Simulation summary

compound, symmetry, case, method, remark, result
PbSn4S5, I4, "neutral Sn-on-S antisite (next to 1 Pb and 5 Sn), 30-atom cell", hybrid DFT (HSE06), "doubtful: the cells may differ in a second way, such as a distortion that only some of them made, so their differences needn't come from the stated change", calculated occupied-unoccupied gap 0.050 eV
Mn₆YGe₆(10-11), P6/mmm, 11.6 Å film, DFT (PBEsol), -, net magnetic moment μ 0.94 μB per atom
Ga₃Ni₂Ca₃(010), C2/m, 6.1 Å film, DFT (PBEsol), -, WF 3.59 eV
Ga₃La(001), C2/m, 13.9 Å film, hybrid DFT (HSE06), doubtful: it includes the strain energy of another functional's geometry, surface energy γ 1.00 J/m2
K2NaNbO4, I-4, "(100) surface, 11.4 Å film", BEEF-vdW, -, IP 5.17 eV
Co₅IrRu₄, P3m1, -, DFT (PBEsol), -, compression modulus 282 GPa
Fe₂BaSi₂(101), I4/mmm, 15.2 Å film, DFT (PBEsol), -, net magnetic moment μ 0.34 μB per atom
PdRbCsSe₂, C2/m, -, DFT (PBEsol), -, reciprocal of the direction-averaged inverse hole effective mass 1.142 m0; Hill shear modulus 12.25 GPa; aggregate Young's modulus Y (VRH) 32.22 GPa; ω_max(Γ) of the simulation cell 233.4 cm^-1; alloy formation enthalpy from the Immm parent compounds Rb₂PdSe₂ and Cs₂PdSe₂ 4.923 meV/atom; Poisson's ratio ν_H in the Hill approximation 0.315
CuZr₈(100), I4/mmm, 9.5 Å film, hybrid DFT (HSE06), doubtful: it includes the strain energy of another functional's geometry, surface energy γ 1.83 J/m2
NiCaSi₂(11-20), P6₃/mmc, 5.8 Å film, rMS-RPBEl, -, WF 3.63 eV
CrO2F2, P21/c, "Nb substituting for Cr, 1 in 8", r2SCAN+rVV10, -, total spin moment per cell 1 μB; highest spin moment of any atom 0.549 μB
TaW2B4, Immm, "(010) surface, 8.0 Å film", rev-vdW-DF2, doubtful: it includes the strain energy of another functional's geometry, surface energy γ 3.74 J/m2